DFT results

Compound & Symmetry & Case & Theory & Remark & Result & experimental value \\
\hline
PdAu8Zn6 & R-3 & (0001) surface, 10.6 Å film & SOGGA & doubtful: it includes the strain energy of another functional's geometry & surface formation energy 0.92 J m⁻² & - \\
Cr$_{2}$Pd$_{9}$Zn & P4/mmm, tetragonal & Fe$_\text{Cr}$ defect, 1 in 8 & r²SCAN & not the ground state & electronic density of states near the Fermi level (within about 0.4 eV) 1.054 states/eV per atom; spin polarisation in the vicinity of the Fermi level 29.36 %; max. atomic spin moment m$_{s}$ 3.505 Bohr magnetons & - \\
HfMnPd$_{14}$ & P4/mmm, tetragonal & neutral Va$_\text{Pd}$ defect (site 1 of 5), 32-atom cell & GGA-PBEsol & - & mean outward relaxation of the nearest neighbours around the defect -0.028 angstrom; maximum atomic displacement in the host lattice 0.029 angstrom & - \\
Ni2PO5 & Fddd & C substituting for P, 1 in 4 & PBEsol+DMFT & - & largest lasting magnetic moment of any d shell in the paramagnetic regime 1.408 Bohr magnetons; maximum short-time (τ = 0) d-shell moment 1.646 Bohr magnetons & - \\
Ru2Co2NiSi10 & - & (110) film, about 9 Å thick (on the ordered crystal's own axes), with Ir for the outermost Co & r²SCAN & - & electronic density of states near the Fermi level (within about 0.2 eV) 0.310 states/eV per atom & - \\
SiTa$_{2}$ & I4/mcm, tetragonal & Mo$_\text{Ta}$ defect, 1 in 16 & r2SCAN+D3(BJ) & - & electronic density of states near the Fermi level (within about 0.4 eV) 0.560 states/eV per atom & - \\
CuGaHfSc & F$\bar{4}$3m, cubic & - & GGA-PBEsol & - & magnetic moment per atom 0.09 Bohr magnetons per atom & - \\
Ba$_{5}$Bi$_{2}$OSe & P4/mmm, tetragonal & Sb$_\text{Se}$ defect, 1 in 4 & r²SCAN & - & theoretical largest energy gap near the Fermi level 1.017 eV; theoretical E$_{LUMO}$ − E$_{HOMO}$ 0.000 eV & - \\
Hf$_{4}$SSe$_{7}$ & Pm, monoclinic & Zr$_\text{Hf}$ defect (site 3 of 4), 1 in 8 & HSE06+D3(BJ) & - & theoretical largest energy gap near the Fermi level 1.147 eV; theoretical E$_{LUMO}$ − E$_{HOMO}$ 1.147 eV & - \\
Pd6SnTe2 & I4mm & (100) surface, 4.0 Å film & r²SCAN & - & surface formation energy 0.96 J m⁻² & - \\
Fe$_{2}$PdZr$_{5}$ & I4/mcm, tetragonal & Ni$_\text{Fe}$ defect, 1 in 8 & HSE & - & electronic density of states near the Fermi level (within about 0.4 eV) 0.607 states/eV per atom & - \\
Ge$_{5}$Sn & P$\bar{4}$m2, tetragonal & - & r²SCAN & - & electronic density of states near the Fermi level (within about 0.4 eV) 0.050 states/eV per atom & - \\
Ir$_{3}$Zn$_{7}$ & P$\bar{1}$, triclinic & Hg$_\text{Zn}$ defect (site 4 of 4), 1 in 21 & SCAN+rVV10 & doubtful: it includes the strain energy of another functional's geometry & ΔE$_{sub}$ 1.11 eV & - \\
As$_{4}$La$_{2}$Pt$_{3}$Ru & P$\bar{4}$m2, tetragonal & neutral Va$_\text{As}$ defect (site 3 of 3), 30-atom cell, from the pure elements & HSE & doubtful: it includes the strain energy of another functional's geometry & E$_{f}$ 3.43 eV & - \\
AlCoCu$_{3}$ & I4mm, tetragonal & (110) surface, 7.5 Å film & HISS & doubtful: it includes the strain energy of another functional's geometry & surface formation energy 1.20 J m⁻² & - \\
Ba$_{4}$Bi$_{4}$MgZn & I222, orthorhombic & - & PET-OMat-S (machine-learned potential) & - & modulus of rigidity (Hill average) 13.61 GPa; E$_{Hill}$ 34.86 GPa; maximum zone-centre vibrational frequency of the computational cell 221.1 cm-1; enthalpy of mixing ΔH$_{mix}$ from the Ibam end members Ba$_{2}$MgBi$_{2}$ and Ba$_{2}$ZnBi$_{2}$ 3.918 meV atom⁻¹; isotropic Poisson ratio (VRH) 0.281; longitudinal acoustic velocity (polycrystalline average) 2.693 km s⁻¹ & - \\
Co$_{8}$Si & I4/mmm, tetragonal & - & r²SCAN & - & mean atomic volume 10.9 Å3/atom & - \\
Sc3CoAg2 & Cmmm & neutral Sc vacancy (14-fold site), 36-atom cell, from the pure elements & r2SCAN+rVV10 & - & E$_{f}$ 1.45 eV & - \\
Ga$_{2}$O$_{7}$V$_{2}$ & C2/m, monoclinic & (010) surface, 12.8 Å film & HISS & - & max. atomic spin moment m$_{s}$ 0.820 Bohr magnetons & - \\
Al$_{3}$As$_{3}$GaSb & P3m1, trigonal & - & GGA-PBEsol & - & lowest Γ-point phonon frequency excluding acoustic modes (imaginary reported as negative) 42.21 cm-1 & - \\
Ti3TaAl8 & Amm2 & neutral Ti vacancy (site 2 of 3), 36-atom cell & GGA-PBEsol & - & electronic density of states near the Fermi level (within about 0.4 eV) 0.469 states/eV per atom & - \\
Ag$_{3}$Co$_{2}$Cu & P3m1, trigonal & (11$\bar{2}$0) surface, 5.4 Å film & HSE12s & - & electronic density of states near the Fermi level (within about 0.2 eV) 0.247 states/eV per atom; spin polarisation in the vicinity of the Fermi level -5.82 %; max. atomic spin moment m$_{s}$ 2.041 Bohr magnetons & - \\
MoS$_{7}$Se$_{3}$W$_{4}$ & Cm, monoclinic & neutral Va$_\text{W}$ defect (site 2 of 4), 30-atom cell & HISS & doubtful & net spin magnetisation per cell 0.500 Bohr magnetons; max. atomic spin moment m$_{s}$ 0.176 Bohr magnetons & - \\
CaCuSn & P-62m & - & PET-OMAD-S (machine-learned potential) & without LO-TO splitting & highest-frequency Γ mode without LO–TO splitting 199 cm-1 & - \\
FPrS & P4/nmm, tetragonal & - & HSEsol & - & theoretical electronic band gap 1.89 eV & optical gap 2.6 eV (tetragonal, PbFCl type, diffuse reflectance) \\
Sn$_{3}$U & Pm$\bar{3}$m, cubic & - & LDA & not the ground state & electronic density of states near the Fermi level (within about 0.2 eV) 1.660 states/eV per atom; average Fermi velocity 2.136 10⁵ m/s & - \\
Al$_{5}$Fe$_{4}$Ni & P4/mmm, tetragonal & - & r²SCAN & doubtful: it relaxed to a cell whose proportions differ from the given one's by over 8% & electronic density of states near the Fermi level (within about 0.2 eV) 0.643 states/eV per atom; spin polarisation in the vicinity of the Fermi level -39.01 %; elastic constant C$_{11}$ 98.16 GPa; elastic constant C$_{12}$ 195.1 GPa; elastic constant C$_{13}$ 58.73 GPa; elastic constant C$_{33}$ 236.1 GPa & - \\
GaNiTi & P$\bar{6}$2m, hexagonal & - & GGA-PBEsol & - & ΔH$_{f}$ -0.59 eV per atom & - \\
CaSb & P63/mmc & (10-10) surface, 16.4 Å film & LDA & doubtful: the cells may differ in a second way, such as a distortion that only some of them made, so their differences needn't come from the stated change & surface formation energy 0.58 J m⁻² & - \\
In7GaSb8 & Pmm2 & neutral H interstitial, 32-atom cell, from the pure elements & mBEEF & doubtful: it includes the strain energy of another functional's geometry & E$_{f}$ 1.12 eV & - \\
alpha-Ga$_{4}$GeO$_{8}$ & - & Mo$_\text{Ga}$ defect (4-fold site), 8.33% Mo & LDA & - & net spin magnetisation per cell 1.044 Bohr magnetons; max. atomic spin moment m$_{s}$ 1.004 Bohr magnetons & - \\
Hf$_{3}$S$_{3}$Se$_{5}$Zr & P1, triclinic & Br$_\text{Se}$ defect (site 1 of 5), 1 in 10 & B3LYP & - & theoretical largest energy gap near the Fermi level 0.972 eV; theoretical E$_{LUMO}$ − E$_{HOMO}$ 0.000 eV & - \\